Computed values

CdO (Fm-3m), F substituting for O, 1 in 16 / PBE / energy of substitution -1.36 eV
trigonal InGa2N3 (P3m1, No. 156) / HSE06@PBE / calculated width of the largest electronic gap close to EF 1.270 eV / calculated HOMO-LUMO gap 1.270 eV
WTi2VO8 (Cmm2), neutral O vacancy (site 1 of 4), 24-atom cell / r2SCAN / density of states N(E) averaged over approximately EF ± 0.4 eV 0.301 states/eV per atom / spin polarisation in the vicinity of the Fermi level 57.08 % / total spin moment per cell 5.998 μB / max. atomic spin moment ms 1.622 μB
rock-salt MgO (110), 11.9 Å film / r2SCAN (remark: doubtful: it includes the strain energy of another functional's geometry) / surface formation energy 2.50 J/m² [experiment: MgO (Fm-3m): mean surface energy 1.2 J/m² (approximate)]
tetragonal LaRu2Si2 (100) (I4/mmm, No. 139), 4.2 Å film / PBEsol / vacuum work function 4.19 eV
monoclinic W2MoGe2Si4 (Cm, No. 8), neutral interstitial nitrogen atom (N_i), 27-atom cell / PBE / maximum host-atom displacement 0.191 angstrom
hexagonal LaCl3 (0001) (P6_3/m, No. 176), 8.7 Å film / PBE / surface formation energy 0.27 J/m²
rhombohedral IrCoSi4 (R-3m, No. 166) / PBE (remark: doubtful: it includes the strain energy of another functional's geometry) / formation energy from the elements -0.44 eV atom⁻¹
delta′-Ti2N (110), 5.8 Å film / PBE (remark: doubtful: it includes the strain energy of another functional's geometry) / surface formation energy 2.70 J/m²
NbReS4, Ta substituting for Nb in a sheet, 25% Ta / HSE06@PBE / E_vac − E_CBM 4.11 eV
orthorhombic MoGeO4 (010) (Cmmm, No. 65), 6.7 Å film / r2SCAN (remark: not the ground state) / vacuum work function 5.50 eV
rhombohedral In2GaAlSb4 (R3m, No. 160), neutral gallium vacancy (VGa), 32-atom cell / PBEsol / average nearest-neighbor outward relaxation at the defect site -0.332 angstrom / maximum host-atom displacement 0.806 angstrom